{"formula": "amorphous Ga2O3", "case": "Ga atom (with a share of the trapped electrons; neighbours O at 1.88, 1.96 and 2.01 Å; nearest metal Ga at 2.50 Å; 3.27 Å from the defect) at interstitial H (charge -1; as a hydroxyl; nearest metals Ga at 2.4 Å, Ga at 2.4 Å, Ga at 2.5 Å, Ga at 3.0 Å and Ga at 3.2 Å)", "xc": "r2SCAN", "remark": "such values missed their lab check; a learned potential made the glass; metals trap two of the electrons; the sign means little, as η is near 1", "gallium-71 quadrupolar coupling C_Q [MHz]": -24.3, "EFG asymmetry parameter η": 0.95}
{"formula": "amorphous In-Ga-O with In:Ga = 1:2", "case": "Ga atom (bonded to 4 O; 3.45 Å from the defect) at interstitial H (charge -1; as a hydroxyl; nearest metals Ga at 2.4 Å, Ga at 2.6 Å, In at 2.6 Å, Ga at 2.7 Å and In at 3.0 Å)", "xc": "HSE06 on r2SCAN geometries", "remark": "such values missed their lab check; a learned potential made the glass; metals trap two of the electrons, and in HSE06 such forms are almost never as stable as charge +1", "gallium-71 quadrupolar coupling C_Q [MHz]": -22.1}
{"formula": "amorphous Ga-Zn oxide (Ga:Zn = 5:1)", "case": "Ga atom (bonded to 5 O; 3.15 Å from the defect) at interstitial H (charge +1; as a hydroxyl; nearest metals Ga at 2.3 Å, Ga at 2.4 Å, Ga at 2.6 Å, Zn at 2.6 Å and Ga at 3.1 Å)", "xc": "r2SCAN", "remark": "such values missed their lab check; a learned potential made the glass", "gallium-71 quadrupolar coupling C_Q [MHz]": -11.8, "EFG asymmetry parameter η": 0.57}
{"formula": "amorphous Ga-Zn-O with Ga:Zn = 1:1", "case": "Ga atom (bonded to 4 O; 2.70 Å from the defect) at interstitial H (charge -1; as a hydroxyl; nearest metals Zn at 2.2 Å, Zn at 2.5 Å, Ga at 2.7 Å, Ga at 2.8 Å and Ga at 3.0 Å)", "xc": "HSE06 on r2SCAN geometries", "remark": "such values missed their lab check; a learned potential made the glass; metals trap two of the electrons; the sign means little, as η is near 1", "gallium-71 quadrupolar coupling C_Q [MHz]": 11.8}
{"formula": "amorphous In-Ga-Zn oxide (In:Ga:Zn = 1:1:2)", "case": "Ga atom (bonded to 4 O; 3.55 Å from the defect) at an O vacancy (charge +2; the missing O was bonded to 1 In and 2 Zn; nearest metals Zn at 2.0 Å, Zn at 2.4 Å, In at 2.7 Å, Ga at 3.1 Å and Ga at 3.5 Å)", "xc": "r2SCAN", "remark": "such values missed their lab check; a learned potential made the glass", "gallium-71 quadrupolar coupling C_Q [MHz]": -8.3, "EFG asymmetry parameter η": 0.68}
{"formula": "amorphous In-Ga-O with In:Ga = 1:5", "case": "Ga atom (bonded to 3 O and 1 H; to 4 O without the defect; 1.71 Å from the defect) at an O vacancy holding two H (charge +2; as one H on metal and a hydroxyl; the missing O was bonded to 3 Ga; nearest metals Ga at 1.9 Å, Ga at 1.9 Å, Ga at 3.1 Å, Ga at 3.8 Å and Ga at 3.9 Å)", "xc": "r2SCAN", "remark": "such values missed their lab check; a learned potential made the glass", "gallium-71 quadrupolar coupling C_Q [MHz]": -21.0, "EFG asymmetry parameter η": 0.62}
{"formula": "amorphous In-Ga-O with In:Ga = 1:1", "case": "Ga atom (bonded to 4 O; to 5 O without the defect; 2.52 Å from the defect) at an O vacancy (charge 0; the missing O was bonded to 1 In and 2 Ga; nearest metals In at 1.5 Å, Ga at 1.8 Å, Ga at 2.5 Å, Ga at 3.0 Å and Ga at 3.6 Å)", "xc": "LAK on r2SCAN geometries", "remark": "such values missed their lab check; a learned potential made the glass", "gallium-71 quadrupolar coupling C_Q [MHz]": -30.9}
{"formula": "amorphous Ga-Zn-O with Ga:Zn = 2:1", "case": "Ga atom (bonded to 5 O at 1.85 to 2.01 Å), defect-free, melt-quenched sample 6", "xc": "LAK on r2SCAN geometries", "remark": "such values missed their lab check; a learned potential made the glass", "gallium-71 quadrupolar coupling C_Q [MHz]": -9.3}
{"formula": "a-In–Ga–Zn–O with cation ratio In:Ga:Zn = 3:1:1", "case": "Ga atom (bonded to 4 O; 3.60 Å from the defect) at an O vacancy with one H 2.7 Å away (charge -1; as H on metal; the missing O was bonded to 2 In and 1 Ga; the metals nearest to the vacant site are In at 1.5 Å, Ga at 1.7 Å, In at 2.9 Å, Zn at 3.2 Å and In at 3.3 Å)", "xc": "HSE06 on r2SCAN geometries", "remark": "such values missed their lab check; a learned potential made the glass; metals trap two of the electrons, and in HSE06 such forms are almost never as stable as charge +1; includes a lasting rearrangement of the glass", "gallium-71 quadrupolar coupling C_Q [MHz]": -16.5}
{"formula": "amorphous Ga-Zn oxide (Ga:Zn = 1:2)", "case": "Ga atom (bonded to 4 O; 2.86 Å from the defect) at an O vacancy holding one H (charge -1; as H on metal; the missing O was bonded to 1 Ga and 2 Zn; nearest metals Zn at 1.5 Å, Ga at 1.6 Å, Zn at 1.9 Å, Ga at 3.2 Å and Zn at 3.2 Å)", "xc": "HSE06 on r2SCAN geometries", "remark": "such values missed their lab check; a learned potential made the glass; metals trap two of the electrons, and in HSE06 such forms are almost never as stable as charge +1", "gallium-71 quadrupolar coupling C_Q [MHz]": 8.1}
{"formula": "amorphous In-Ga-Zn oxide (In:Ga:Zn = 1:4:1)", "case": "Ga atom (bonded to 4 O at 1.83 to 1.87 Å) (the 3rd highest in coupling of 3 such), defect-free, quenched sample 6", "xc": "r2SCAN with semicore states", "remark": "such values missed their lab check; a learned potential made the glass", "gallium-71 quadrupolar coupling C_Q [MHz]": -20.1}
{"formula": "a-In–Ga–Zn–O with cation ratio In:Ga:Zn = 5:1:6", "case": "Ga atom (bonded to 4 O; 3.93 Å from the defect) at an O vacancy (charge +2; the missing O was bonded to 1 In and 3 Zn; nearest metals Zn at 2.2 Å, In at 2.3 Å, Zn at 2.3 Å, Zn at 2.9 Å and Zn at 3.7 Å)", "xc": "HSE06 on r2SCAN geometries", "remark": "such values missed their lab check; a learned potential made the glass; includes a lasting rearrangement of the glass", "gallium-71 quadrupolar coupling C_Q [MHz]": -17.4}
{"formula": "a-In–Ga–Zn–O with cation ratio In:Ga:Zn = 2:3:1", "case": "Ga atom (bonded to 4 O at 1.83 to 1.87 Å), defect-free, melt-quenched sample 6", "xc": "r2SCAN with semicore states", "remark": "such values missed their lab check; a learned potential made the glass", "gallium-71 quadrupolar coupling C_Q [MHz]": 8.0}
{"formula": "a-In–Ga–Zn–O with cation ratio In:Ga:Zn = 2:1:2", "case": "Ga atom (bonded to 4 O; to 5 O without the defect; 2.06 Å from the defect) at an O vacancy (charge +2; the missing O was bonded to 2 In, 1 Ga and 1 Zn; nearest metals Ga at 2.1 Å, Zn at 2.4 Å, In at 2.4 Å, In at 2.7 Å and Ga at 3.0 Å)", "xc": "r2SCAN", "remark": "such values missed their lab check; a learned potential made the glass; includes a lasting rearrangement of the glass", "gallium-71 quadrupolar coupling C_Q [MHz]": -21.1, "EFG asymmetry parameter η": 0.37}
{"formula": "a-In–Ga–Zn–O with cation ratio In:Ga:Zn = 3:2:1", "case": "Ga atom (neighbours O at 1.82, 1.84, 1.88 and 1.88 Å; nearest metal In at 3.26 Å; 2.66 Å from the defect) at interstitial H (charge +1; as a hydroxyl; nearest metals Ga at 2.3 Å, Zn at 2.5 Å, Ga at 2.7 Å, In at 2.7 Å and Ga at 3.0 Å)", "xc": "HSE06 on r2SCAN geometries", "remark": "such values missed their lab check; a learned potential made the glass", "gallium-71 quadrupolar coupling C_Q [MHz]": 16.4, "EFG asymmetry parameter η": 0.63}
{"formula": "a-In–Ga–Zn–O with cation ratio In:Ga:Zn = 1:3:6", "case": "Ga atom (with a share of the trapped electrons; neighbours O at 1.87, 1.99, 2.00 and 2.07 Å; nearest metal Ga at 2.47 Å; 2.6 Å from the defect) at interstitial H (charge -1; as a hydroxyl; nearest metals Zn at 2.4 Å, In at 2.6 Å, Ga at 2.6 Å, Ga at 2.6 Å and Zn at 2.7 Å)", "xc": "r2SCAN", "remark": "such values missed their lab check; a learned potential made the glass; metals trap two of the electrons, and in HSE06 such forms are almost never as stable as charge +1", "gallium-71 quadrupolar coupling C_Q [MHz]": -19.5, "EFG asymmetry parameter η": 0.71}